First-principles data

Compound  Symmetry  Theory  Heat of formation [eV/atom]
Ga₂AgCo  Amm2, orthorhombic  PBE  0.03